Calculated properties

Within LDA, orthorhombic Ti2NbCo3 (Imma, orthorhombic) is found to have a mean density of states in a window of roughly ±0.4 eV centred on E_F of 0.856 states/eV per atom.
Na incorporated on the Ta sublattice in cubic Ta3Sn (Pm-3n, cubic) (1 in 24) was studied in PBEsol, where its mean density of states in a window of roughly ±0.4 eV centred on E_F equals 0.875 states/eV per atom.
PtNi4Cu4 (I4/mmm) was studied in r2SCAN, where its Hill shear modulus equals 74.35 GPa, its VRH Young's modulus equals 198.8 GPa, its single-crystal elastic constant C11 equals 321.5 GPa, its single-crystal elastic constant C12 equals 109.7 GPa, its single-crystal elastic constant C13 equals 178.0 GPa and its single-crystal elastic constant C33 equals 256.4 GPa.
Within r2SCAN, orthorhombic Sc2ZrNiCu2Al3 (Amm2, orthorhombic) is found to have a calculated VBM–CBM gap of 0.00 eV.